| formula | symmetry | system | method | lattice constant a [Å] | c [Å] | mean dopant–neighbour distance over the 12 closest atoms [Å] | relative change in volume per atom [%] |
|---|---|---|---|---|---|---|---|
| Y3AlO | R-3m | Fe substituting for Al, 1 in 7 | DFT (r2SCAN) | 6.677 | 8.178 | 3.306 | 0.131 |